solid AlF3 in R-3c, etch reaction AlF3(s) + 3 C2H6(g) → Al(C2H5)3(g) + 3 HF(g)
functional: HSE06-D3(BJ)//r²SCAN+rVV10
remark: only r2SCAN+rVV10 has a lab check's verdict
overall reaction energy per atom removed: 9.01 eV

HfF4(100), reaction Hf* + 4 F* + 2 CH3OH(g) → Hf vacancy + HfF2(OCH3)2(g) + 2 HF(g) at a top Hf atom (originally bonded to 6 F), 1.52 nm² cell
functional: ωB97M-V//r²SCAN+rVV10
remark: r2SCAN+rVV10 missed its lab check on which materials etch
overall reaction energy per atom removed: 4.44 eV